First-principles data

## Gd₂Co₁₅Ni₂ (R-3m)
PBE+U results
E_form: -0.09 eV per atom

## B₃Al₂As₅ (C2)
DFT (r2SCAN) results
E_form: -0.16 eV per atom

## Ba2PbTi3O9 (P4/mmm)
MACE-MPA-0 (machine-learned potential) results
E_form: -2.96 eV per atom

## PbZnSeTe (P3m1)
WC results
remark: doubtful: it includes the strain energy of another functional's geometry
E_form: -0.31 eV per atom

## TaNb₃As₂Bi₂ (Pmm2)
DFT-LDA results
E_form: -0.11 eV per atom

## K₂Na₂OBr₂ (I4/mmm)
SevenNet-l3i5 (machine-learned potential) results
E_form: -1.46 eV per atom

## Ni₂AgCuPd₂ (Amm2)
DFT-LDA results
remark: doubtful: it includes the strain energy of another functional's geometry
E_form: 0.38 eV per atom

## Pb₂ZrTiO₆ (P4/mmm)
DFT (PBEsol) results
remark: doubtful
E_form: -2.45 eV per atom

## InScO₃ (P6₃/mmc)
DFT-LDA results
E_form: -2.87 eV per atom

## MoP (P6₃/mmc)
DFT-LDA results
remark: doubtful: it includes the strain energy of another functional's geometry
E_form: -0.67 eV per atom

## ScYN₂ (I4₁/amd)
DFT-LDA results
remark: doubtful: it includes the strain energy of another functional's geometry
E_form: -2.21 eV per atom

## MnNiP (P-62m)
PET-OMat-S (machine-learned potential) results
E_form: -0.58 eV per atom

## YScO₃ (I4/mcm)
DFT (PBE) results
remark: doubtful: it includes the strain energy of another functional's geometry
E_form: -3.36 eV per atom

## Na₂Nb₄O₁₁ (C2/m)
DFT (PBEsol) results
E_form: -2.59 eV per atom

## Cs₂ZrF₄Br₂ (P4/mmm)
SCAN results
remark: doubtful: it includes the strain energy of another functional's geometry
E_form: -2.72 eV per atom

## In2Al3PSb4 (R3m)
DFT (PBE) results
E_form: -0.15 eV per atom

## W₃Nb₄ (R-3m)
PET-OMat-S (machine-learned potential) results
E_form: 0.33 eV per atom

## Hf3VS8, sheet
DFT (PBE) results
remark: doubtful: it includes the strain energy of another functional's geometry
E_form: -1.34 eV per atom

## Cd4S3Se (P3m1)
revPBE+D3 results
E_form: -0.71 eV per atom

## shandite-type Rh₃Pb₂Se₂
DFT (r2SCAN) results
E_form: -0.39 eV per atom

## TiSnO₄ (C2)
SevenNet-0 (machine-learned potential) results
E_form: -2.21 eV per atom

## Zr₂SSe₃ (P-3m1), P-3m1 order with 25% unlike pairs
vdW-DF-cx results
remark: doubtful: it includes the strain energy of another functional's geometry
E_form: -1.44 eV per atom

## InGa₃AlP₅ (Imm2)
SevenNet-0 (machine-learned potential) results
E_form: -0.42 eV per atom

## In₂GaP₃ (Imm2)
DFT (PBE) results
E_form: -0.33 eV per atom